InSiSe₃ (R3̄) (wavelength: 470, thickness: 400, diameter: 20, bias: 0.8, gap: HSE06, bands: semilocal, shift: 0.32) was studied in AMSET (on r2SCAN's bands) (remark: with an input set by hand), where its electron mobility (μe) in the PD equals 241.6 cm²/(V s) and its hole drift mobility in the photodiode equals 23.5 cm²/(V s).

Ti₅GeN₄ (P6₃/mmc) was studied in r2SCAN, from the optical spectrum, where its Drude plasma frequency equals 3.34 eV.